Calculated properties

Crystal	Symmetry	Case	Functional	Remark	Result
wurtzite AlN with 8.33% Zn and 8.33% Hf on the cation sublattice	-	(0001) film under -3% biaxial strain, one quasirandom Al40Zn4Hf4N48 supercell, lowest of the unconstrained polarization-reversal paths found, 48 f.u. reversed	PBEsol	not checked against measurements	ferroelectric switching energy barrier 95.3 meV per formula unit
a shorted capacitor of polar (Pca21) Hf0.5Zr0.5O2 (001) between ZrN(110) electrodes	-	8 cation planes thick, ordered alloy, rock-salt ZrN strained to fit the film, abrupt single-domain model, polarization counted from cubic fluorite	r²SCAN+rVV10	not checked against measurements; the electrode is strained by up to 6.4%; an electrode reconstructed	polarisation along the film normal at mid-thickness as a proportion of its bulk value 94 %
Ru(C2H4)Cl3(a) → RuCl3(a) + C2H4(a), RuAl(110), Al/Ru termination	-	-	harmonic transition-state theory on RPBE//rev-vdW-DF2	-	log10 of the forward rate coefficient in s⁻¹ at 200 °C 11.6; log10 of the forward rate coefficient in s⁻¹ at 300 °C 11.9; log10 of the forward rate coefficient in s⁻¹ at 400 °C 12.1; log10 of the reverse rate constant in s⁻¹ at 300 °C, per site at unit coverages 12.6
amorphous mixed oxide of indium, gallium and zinc in the atomic proportions 4:1:1	-	Ga atom (bonded to 5 O; 3.99 Å from the defect) at an O vacancy holding one H (charge +1; as H on metal; the missing O was bonded to 3 In; nearest metals In at 2.1 Å, In at 2.2 Å, In at 2.9 Å, In at 3.7 Å and In at 3.7 Å)	r2SCAN	such values missed their lab check; a learned potential made the glass	C_Q (e²qQ/h) of ⁷¹Ga 18.1 MHz; η (EFG) 0.85
amorphous InGaZnO4 with 6.9 OH per nm²	-	band of the rock of CH2 bonded to C and N (mixed with the rock of CH3 bonded to C; the lower in wavenumber of 2 such; 2 modes per cell) at the reacting site before the step O-H* + O-SiH2(NEt2)* → (O)2SiH2* + HNEt2 (earlier: SiH2(NEt2)2 binds at O-H and loses NEt2 as HNEt2), 1.2 nm² cell	PBEsol	not checked against measurements; one small patch, and a learned potential made the glass	surface-normal component of the infrared intensity per cell 4.1 km/mol
clean wurtzite ZnO(10-10)	-	ordered monolayer of the phosphonic acid C11H25O3P (R-PO(OH)2 → RPO3H* + H*, R = undecyl, H* on a surface anion), molecular coverage 2.39 nm⁻², 2 per periodic cell	optB88-vdW on rev-vdW-DF2 geometries	this kind of calculation missed its lab check; such changes were mostly too negative; protons moved, so the layer isn't quite the equation's product	coating-induced vacuum level shift without band bending -0.14 eV
Al2O3 on Si(001)	-	O atom (bonded to 1 Si at 1.58 Å and 1 Al at 1.77 Å with an angle of 148°; 3.0 Å from the defect's centre; 0.2 Å into the amorphous Al2O3 from the interface) at a Si dangling bond (backed by two Si and one O) with P in place of the Si (charge -2; 0.5 Å into the Si from the interface) in a stack	HSE06 ΔSCF	atoms' shifts narrowly missed their lab check; one small model of the interface; includes a wider rearrangement of the stack; the defect has rebonded away from its first site	O 1s binding energy shift relative to the average inside the defect-free amorphous Al2O3 -2.46 eV
protolytic elimination of CH4 from TaH2(CH3)Cl2 + H2 to form TaH3Cl2 in the gas phase	-	-	transition-state theory with Eckart tunneling on r²SCAN-D4//ωB97X-D3(BJ)	the same calculation in ωB97M-V missed its lab check on rates	log10 of the high-pressure-limit rate constant (cm³ molecule⁻¹ s⁻¹) at 100 °C -21.7; log10 of the high-pressure-limit rate constant (cm³ molecule⁻¹ s⁻¹) at 200 °C -19.7; log10 of the high-pressure-limit rate constant (cm³ molecule⁻¹ s⁻¹) at 300 °C -18.4; log10 of the high-pressure-limit rate constant (cm³ molecule⁻¹ s⁻¹) at 400 °C -17.4
O2 on Ir(111) with 2.5 Me-amd nm⁻² preadsorbed	-	1.61 nm² cell, Me-amd: N,N'-dimethylacetamidinate	r²SCAN+rVV10//rev-vdW-DF2	the same calculation in rev-vdW-DF2 missed its lab check on clean surfaces; an adsorbed state may be short-lived; the clean surface's cell may differ in width	shift in adsorption energy vs. the clean surface (positive if weaker) -0.32 eV
cubic AlCo	Pm-3m	He bound to the Al vacancy, He coordinated by 8 Co and 6 Al	r2SCAN	run without spin, though r2SCAN would give the crystal moments	Bader charge on He -0.11 e; V_Bader(He) 4.8 Å3
reaction Co(tmeda)Cl2* → Co(tmeda)Cl* + Cl* on Si-terminated CoSi2(111) precovered with 5.4 CH3 per nm²	-	1.49 nm² cell, tmeda: tetramethylethylenediamine	RPBE//rev-vdW-DF2	the surface itself rearranges; the barrier may be too low, as DFT didn't follow the whole path; any barrier to entering the layer is left out; the top lies below the separated reactants or products	transition-state energy relative to the gas-phase reactant -0.01 eV
C-type O3Y2	-	substitutional Ti on the Y site, charge +2, spin 1/2, on the Y site with 6 O at a mean 2.28 Å, about C1 symmetry, nucleus: O with 4 Y at 2.21 to 2.38 Å, 2.75 Å from the atom with the most spin	HSE06	the sign means little, as η is near 1	oxygen-17 quadrupole coupling constant (QCC) -1.22 MHz; quadrupole asymmetry parameter 0.90
HCOOH* → CHOH* + O* on Mo(110) precovered with 1.7 (CH3)3CN/nm²	-	1.75 nm² of surface per periodic cell	RPBE//rev-vdW-DF2	not checked against measurements	reaction energy relative to isolated adsorbed species, without coadsorbate interactions -1.25 eV
AlN (wurtzite), Y content 8.33% of cation sites	-	(0001) film with εxx = εyy = 0% in the film plane, one Al44Y4N48 SQS supercell, all dipoles reversed together via the layered hexagonal structure	r²SCAN+rVV10	this method missed its lab check; real films switch at far lower fields	intrinsic coercive field from the maximum slope of the switching path, forward 34.9 MV/cm; homogeneous-switching coercive field from the path's steepest slope, backward 34.8 MV/cm
aminated monoclinic HfO2(001) slab with 3.8 NH2 and 3.8 OH per nm², both in bridge sites	-	O atom (bonded to Ru; one of 3 alike) of intact adsorbed RuO4, surface coverage 0.95 nm⁻²	HSE06 ΔSCF on r²SCAN+rVV10 geometries	not checked against measurements; the surface is metastable, as it has a lower form; less sure, as electrons probably drifted into a level that the hole pulls down	O 1s binding energy shift relative to O bonded to Ru in gas-phase RuO4 -2.55 eV
anatase TiO2(001) hydroxylated to 4.7 terminal OH groups/nm²	-	C atom (in C6H16N2Ti; bonded to 3 H and N; 2.2 Å above the adsorbate-free surface's top heavy atom) of the adsorbed product of the step O-H* + O-Ti(NEtMe)3* → (O)2Ti(NEtMe)2* + HNEtMe (earlier: Ti(NEtMe)4 binds at O-H and loses NEtMe as HNEtMe), surface coverage 0.78 nm⁻²	r²SCAN ΔSCF on r²SCAN+rVV10 geometries	not checked against measurements; the real surface's full reconstruction is left out; the product may have lower forms	core-level C 1s binding-energy shift (relative to C bonded to 3 H and N in gaseous Ti(NEtMe)4, a mean over 4 such atoms) -0.19 eV; initial-state part of the C 1s shift (relative to C bonded to 3 H and N in gaseous Ti(NEtMe)4, a mean over 4 such atoms) 0.76 eV; final-state (screening) part of the C 1s shift (relative to C bonded to 3 H and N in gaseous Ti(NEtMe)4, a mean over 4 such atoms) -0.95 eV